Calculated properties

| crystal | case | theory | remark | minimum N-Ga distance between adsorbate N and surface Ga [Å] | largest change in N–H bond distance upon adsorption [Å] |
|---|---|---|---|---|---|
| NH2 on GaN(0001) whose topmost Ga atoms carry H at 75% occupancy | non-dissociative adsorption, θ = 0.95 nm⁻² | r2SCAN+rVV10 | the slab has an unscreened polarization field; at best metastable, as a reacted form is lower in r2SCAN+rVV10 | 1.98 | -0.008 |